Simulation summary

rhombohedral Sb4S3 [R-3m]
functional: DFT (LDA)
D(E) averaged from about 0.4 eV below to about 0.4 eV above E_F: 0.113 states/eV per atom

monoclinic Ti2Ta2Se7Te [Pm], (001) biaxial strain, ε_∥ = -3%, ε_⊥ = 0
functional: DFT (LDA)
D(E) averaged from about 0.4 eV below to about 0.4 eV above E_F: 0.459 states/eV per atom

orthorhombic Cr2TaNbC4 [Cmmm]
functional: DFT-r2SCAN
D(E) averaged from about 0.4 eV below to about 0.4 eV above E_F: 0.294 states/eV per atom
spin polarization around the Fermi energy: 35.90 %
largest on-site spin moment: 2.404 Bohr magnetons
energy difference ΔE with respect to the P2/m ordered configuration: 10.76 meV per atom

YSb2 [P4/nmm]
functional: PBEsol+SOC
D(E) averaged from about 0.4 eV below to about 0.4 eV above E_F: 0.563 states/eV per atom

NbCo2 [P63/mmc], -1.5% uniaxial strain along [0001]
functional: WC
D(E) averaged from about 0.4 eV below to about 0.4 eV above E_F: 1.437 states/eV per atom
spin polarization around the Fermi energy: -6.06 %
largest on-site spin moment: 0.642 Bohr magnetons

FeCo2Al3 [I4/mmm], I4/mmm order with 56% unlike pairs
functional: DFT-r2SCAN
D(E) averaged from about 0.4 eV below to about 0.4 eV above E_F: 0.537 states/eV per atom
energy difference ΔE with respect to the P4/mmm ordered configuration: -9.334 meV per atom

La3Ag2NiGa2Sn [Ima2]
functional: DFT-HSE06
D(E) averaged from about 0.4 eV below to about 0.4 eV above E_F: 0.518 states/eV per atom

1T-vanadium(IV) telluride [P-3m1], treated as non-magnetic
functional: DFT-PBEsol
D(E) averaged from about 0.4 eV below to about 0.4 eV above E_F: 0.824 states/eV per atom